cubic cobalt monosilicide (P2_13, cubic), freestanding 0.76-nm-thick (111)-oriented thin film, F-covered top face (3 atoms per nm², ordered), Co termination cut 0.71 Å above the next Si layer, opposite face unlike it, 12 atomic planes by r²SCAN (remark: magnetic here, unlike the bulk, perhaps spuriously; functionals differ widely on its moments) -> maximum atomic magnetic moment 1.14 μ_B, lowest site magnetic moment (largest moment taken as positive) -0.06 μ_B, signed sum of atomic magnetic moments in the 25-atom cell 9.41 μ_B
CH3CH2CH2C* → CH3CH2CHC* + H* on Rh(100) by RPBE//rev-vdW-DF2 -> Ea from the adsorbed reactant 0.63 eV
gaseous silicon dichloride (SiCl2), Cl atom (bonded to Si; one of 2 alike), molecule in isolation by CCSD(T) with a fixed core hole on r²SCAN+rVV10 geometries -> Cl 2p3/2 XPS chemical shift referenced to the Cl atom bonded to H in the free HCl molecule -1.23 eV
sphalerite-type ZnS(110) with a 2:1 mix of molecular and dissociated (SH + H) H2S, totaling one molecule per surface Zn, band of the rock of CH3 bonded to Si (mixed with the antisymmetric Si-C stretch of CH3 bonded to Si; the 3rd highest in wavenumber of 3 such; 2 modes per cell) at the reacting site after the step S-H* + SiMe3(NMe2) → S-SiMe3* + HNMe2, cell covering 1.2 square nanometres by rev-vdW-DF2 (remark: the product may have lower forms) -> intensity-weighted ⟨ν̃_harm⟩ 678 cm-1
H_i defect in amorphous In-W oxide, cation ratio In:W = 5:1, realization no. 6 of the 165-atom cell by DD-PBE0 (remark: a learned potential made the glass; not checked against measurements) -> (+1/-1) transition level below the conduction band minimum (most stable site for each charge state, hydride only for charge -1) -0.38 eV, CTL (+1/-1) depth from the CBM, most stable site at each charge -0.06 eV
clean (010) face of orthorhombic NiSi (Pnma, shortest axis b), surface Si atom (bonded to 4 Ni and Si, and to Ti and I of the adsorbate; level with the adsorbate-free surface's top heavy atom) beside intact adsorbed TiI4, surface coverage 0.89 nm⁻² by RPBE ΔSCF on r²SCAN+rVV10 geometries (remark: its lab check passed, but had no case like this; the thin slab distorts; the surface is metastable, as it has a lower form; partly dissociated, with a bond stretched by over 18%; at best metastable, as a reacted form is lower) -> Si 2p3/2 core-level binding energy (CLBE, Fermi-level reference, aligned to one measured peak) 99.57 eV, Si 2p3/2 chemical shift referenced to the substrate's own Si 2p3/2 line -0.10 eV
iodine-passivated Si(100)-2×1 surface with one iodine atom on each dimer atom, etch step (*Si)2(*SiI)SiI + H2O(g) → (*Si)2(*SiI)Si(OH) + HI(g) (H2O replacing I), computational cell spanning 1.18 nm² in the surface plane by HSE06-D3(BJ)//r²SCAN+rVV10 with a ωB97M-V cluster correction (remark: r2SCAN+rVV10 missed its lab check on barriers; a higher saddle may lie on the way; includes the strain of a crowded layer) -> reaction barrier measured from the adsorbed initial state 1.06 eV, transition-state energy minus the sum of the isolated reactant energies 0.90 eV, reverse activation barrier with respect to the adsorbed final state 1.15 eV, effective activation energy Ea,eff (largest rise from any state to any subsequent state, desorption included) 1.06 eV
α-Al2O3(0001) (hydroxylated, bridging OH: 15.3 nm⁻²), band of the antisymmetric C-H stretch of CH3 bonded to Si (6 modes per cell) at the reacting site before the step O-SiMe3* + AlMe3 → O-AlMe2* + SiMe4 (earlier: SiMe3(NMe2) binds at O-H and loses NMe2 as HNMe2), cell covering 1.4 square nanometres by GGA-PBEsol -> mean bond length ⟨r⟩ of the stretching bonds 1.105 Å
O vacancy with added H near the interface of amorphous SiO2 on monolayer MoS2, 1.8 Å deep in a-SiO2, measured from interface 1 by HSE06+D3(BJ) (remark: one site in one model; the passivant doesn't stay bonded at the defect; this method missed its lab check) -> one third of the trace of the 95Mo hyperfine tensor A, atom with the most spin, charge state +2 55.1 MHz
hydrogen-passivated Ge(100)-2×1 surface with one hydrogen atom on each dimer atom, etch step (*Ge)2GeF2 + HF(g) + HF(g) → (*Ge)GeF3 + *GeH + HF(g) (HF breaking the Ge-Ge back bond, with a second HF as the proton's relay; once the site has reacted with 1 HF), computational cell spanning 1.28 nm² in the surface plane by HSE06-D3(BJ)//r²SCAN+rVV10 (remark: not checked against measurements) -> total binding energy of the two coadsorbed reactants relative to the free molecules and surface (negative if bound) -0.81 eV, ΔE (separated reactants → separated products) 0.06 eV, energy of the adsorbed products relative to the separated reactants -0.16 eV, desorption energy E_des of the volatile product 0.22 eV
reaction SiCl* → Cl* + Si* on Si-terminated TaSi2(10-12) precovered with 11.8 Si per nm², 1.53 nm² of surface per periodic cell by rev-vdW-DF2 (remark: not checked against measurements; the surface itself rearranges; the layer rearranges into a higher form than its reference, and a lower one may exist) -> ΔE_rxn (species adsorbed separately) -0.28 eV
polar orthorhombic (Pca21) Hf0.5Zr0.5O2 with La on 6.25% of the cation sites and Cl on 3.12% of the anion sites, zero pressure, single Hf15Zr15La2O62Cl2 SQS realization, uniform (no nucleation or domain walls) switching through the tetragonal phase by r²SCAN+rVV10 (remark: not checked against measurements; the tetragonal structure is distorted) -> switching barrier Eb 90.7 meV per formula unit, reaction energy of polarization switching, E_final − E_initial, without dopant rearrangement 40.4 meV per formula unit, Psp (half the switching charge along c) 52.1 μC/cm2
OH-terminated α-cristobalite SiO2(101) with 4.9 single Si-OH groups per nm², band of the Si-O stretch of OH bonded to Si and Zr (one mode per cell) at the reacting site after the step Zr-O-H* + HfCl4 → Zr-O-HfCl3* + HCl (earlier: ZrCl4 binds at O-H and loses Cl as HCl, then H2O replaces the grafted group's Cl with OH, releasing HCl (three times)), cell covering 1.6 square nanometres by GGA-PBEsol (remark: such values missed their lab check in r2SCAN+rVV10; the product may have lower forms; less sure, as it couples to atoms that were held) -> vibrational frequency in the harmonic approximation 804 cm-1
isolated slab with 6 metal-atom layers built from bulk non-polar Pbcn Hf0.5Zr0.5O2 in the (100) orientation, Miller indices referred to a 4.9 × 5.7 × 5.2 Å cell, alternating Hf and Zr planes, 1 HF adsorbed per 30 Å² cell on each surface by r²SCAN on r²SCAN+rVV10 geometries (remark: not checked against measurements; the bare film is only metastable) -> reaction energy per HF taken up by the bare film (negative if exothermic) -2.613 eV
oxygen vacancy close to the interface between amorphous SiO2 and (-201) β-Ga2O3, 1.3 Å into the amorphous SiO2 from interface 2, at a site bonded to 2 Si, Fermi level at the VBM of β-Ga2O3, against O2 molecules by HSE (remark: one site in one model; not checked against measurements) -> defect formation energy in charge state +2 -1.39 eV, defect formation energy in charge state +1 2.38 eV, defect formation energy in charge state 0 5.23 eV
Ni interstitial defect in hydrogenated amorphous silicon nitride with excess Si (SiN:H, 13 at.% H), q = -1, midgap Fermi level, mean over the most stable site in each supercell by HSE06 on r²SCAN geometries (remark: not checked against measurements; the glass is a bond-switching model; charge or spin leaves the guest in some cells) -> E_sol (ref. free Ni atom) -1.95 eV
wurtzite GaN (P63mc), Be on Ga's site next to Mn on Ga's site, charge -1, spin 2, about Cs symmetry, nucleus: Ga with 4 N at 1.95 to 1.96 Å, 3.18 Å from the atom with the most spin by PBEsol on HSE06 geometries (remark: the isotropic part lacks core polarization) -> isotropic hf interaction constant a of ⁶⁹Ga 12.8 MHz, Ga-69 dipolar hyperfine constant A_dip (A∥ = A_iso + 2A_dip) 0.75 MHz
gas-phase ligand-exchange reaction V(N(CH3)2)4 + AlH3 → VH(N(CH3)2)3 + AlH2(N(CH3)2) by transition-state theory with Eckart tunneling on r²SCAN-D4//ωB97X-D3(BJ) (remark: not checked against measurements; overstated, as the saddle lies below the reactants; the pair may be trapped as a complex) -> log10 of the bimolecular rate constant in cm³/(molecule·s) at 100 °C (high-pressure limit) -11.1, log10 of the bimolecular rate constant in cm³/(molecule·s) at 200 °C (high-pressure limit) -11.4, log10 of the bimolecular rate constant in cm³/(molecule·s) at 300 °C (high-pressure limit) -11.6, log10 of the bimolecular rate constant in cm³/(molecule·s) at 400 °C (high-pressure limit) -11.7
clean (110) facet of RuO2, ordered monolayer of the phosphonic acid C4H11O3P (R-PO(OH)2 → RPO3H* + H*, R = butyl, H* on a surface anion), surface density 3.4 molecules per nm², 2 in each cell by optB88-vdW on rev-vdW-DF2 geometries (remark: this kind of calculation missed its lab check; r2SCAN+rVV10's magnetism here may be an artefact; such changes were mostly too negative; noisy by about 0.05 eV; a proton has passed between the heads, so the equation gives their average form; without spin, though the layer may be magnetic) -> overlayer-induced change in work function ΔW -0.61 eV
sinoite (disilicon dinitride oxide), oxygen antisite on the nitrogen site, net magnetization 1 μB (q = -2), 0 μB (q = -3) by DD-r²SCAN (remark: one charge is never the lowest (negative U); one vibration describes it poorly; such barriers missed their lab check, and real ones can be far lower) -> classical barrier for electron capture at charge state -2 (configuration-coordinate diagram) 0.07 eV, ΔEb for e⁻ capture (Marcus), initial charge state -2 0.06 eV
O-vacancy–S complex near the interface of SiO2 on the basal polar faces of 4H-SiC, 0.7 Å into the amorphous SiO2 from interface 2, the C face (000-1) of 4H-SiC against SiO2 by HISS (remark: one site in one model; shallow levels aren't counted) -> stable charge state at the VBM of 4H-SiC 1 e, stable charge state at the CBM of 4H-SiC 0.00 e
Pt (Fm-3m), interstitial S, another low site, S next to 6 Pt, 1.97 Å from the nearest ideal Pt site by r²SCAN (remark: not checked against measurements; run without spin, though r2SCAN would give the crystal moments; the small cell strains the interstitial, raising its energy) -> energy relative to the most stable r2SCAN site (S with 4 Pt neighbors) excluding zero-point energy 0.13 eV
AlH(CH3)2* → Al(CH3)2* + H* on F-precovered Al/Rh-terminated RhAl(110) (11.9 F/nm²), 1.01 nm² of surface per periodic cell by optB88-vdW//rev-vdW-DF2 (remark: this method puts whole depositions too far uphill; the surface itself rearranges; an adsorbed state may be short-lived; it may split as it lands; the layer rearranges into a lower form than its reference; the layer has a lower arrangement that the search missed; may include a further rebuilding of the surface) -> ΔE_rxn (species adsorbed separately) -0.50 eV
magnesium oxide, scandium on the magnesium site neighboring scandium on the magnesium site, charge 0, spin 1, about D2h symmetry, nucleus: O with 6 Mg at 2.08 to 2.11 Å, 4.7 Å from the atom with the most spin, mean of 2 alike by DD-PBE0 on HSE06 geometries -> ¹⁷O isotropic hyperfine coupling constant -0.91 MHz, ¹⁷O dipolar hyperfine coupling T (A∥ = a_iso + 2T) -0.14 MHz, nuclear quadrupole coupling constant of ¹⁷O 0.58 MHz, Voronoi atomic spin population ρ 0.001 electrons